ZrPt2SSe5 (Cm) by HSE06+D3 => average volume per atom 22.5 Å³ per atom
HgO (I4/mmm) by SevenNet-l3i5 (machine-learned potential) => formation energy from the elements -0.14 eV atom⁻¹ [observed: HgO (red, orthorhombic, Pnma): formation enthalpy -90.71 kJ/mol (298.15 K)]
ordered In0.1Ga0.1Al0.8As0.4P0.6 (Pm), +1.5% biaxial strain in the (001) plane, other dimensions held by PET-OMAD-S (machine-learned potential) => energy relative to the unstrained structure 5.477 meV/atom, mean in-plane stress σ∥ (positive = tensile) 2.576 GPa
CrPtPd6 (P4/mmm) by PET-OMat-S (machine-learned potential) => elastic modulus C44 84.77 GPa, Poisson's ratio νH in the Hill approximation 0.256, longitudinal sound speed in the polycrystalline material 3.884 km s⁻¹, polycrystalline shear wave velocity 2.224 km s⁻¹, θD^el 297.9 K
Cu2Ag (P63/mmc) by PBEsol => N(E) within ~0.2 eV of EF 0.259 states/eV per atom
Ni2Co3Ru5 (Amm2), Amm2 order with 50% unlike pairs by PBEsol => N(E) within ~0.2 eV of EF 1.379 states/eV per atom, near-EF spin polarization -5.87 %, largest on-site spin moment 0.837 μ_B, ΔE relative to the Amm2 ordered structure (60% unlike pairs) 10.24 meV/atom
CoRuCuAl2 (P4mm) by HSE03 => N(E) within ~0.2 eV of EF 0.539 states/eV per atom
BaCu4As2 (R-3m), -1.6% biaxial strain in the (0001) plane by r2SCAN => relative change in the (0001) interplanar spacing 1.063 %
AuCuSO (R3m), on the lattice of LaCuSO by LDA+U => N(E) within ~0.2 eV of EF 0.628 states/eV per atom, mean carrier speed at the Fermi energy 2.788 10⁵ m/s
ordered MnCo2Si0.5Ge0.5 (P4/mmm), -1% biaxial strain in the (001) plane by PBEsol+DMFT => calculated Eg 0.00 eV
In8N2AsP3Sb2 (C2) by LMBJ => effective mass of electrons 0.05 m0
WAu8 (I4/mmm) by PBEsol => formation energy from the elements 0.23 eV atom⁻¹
BaBiSbO6 (P312) by SevenNet-0 (machine-learned potential) => softest optical mode frequency at q = 0 (negative if unstable) 85.17 1/cm
ordered Ta1.5Nb1.5Pt (Pmm2) by PET-OMat-S (machine-learned potential) => formation energy from the elements -0.44 eV atom⁻¹
LiCu2TaSeS3 (Imm2) by AM05 (remark: doubtful: it includes the strain energy of another functional's geometry) => formation energy from the elements -0.75 eV atom⁻¹
C2H6Se2 (P212121) by r2SCAN+D3(BJ) => crystal density 2.542 g/cm^3, average distance from each atom to its closest neighbor 1.241 Å, unit cell dimension a 5.526 Å, lattice parameter b 7.270 Å, lattice parameter c 12.23 Å, mean first-shell distance at the Se site 1.469 Å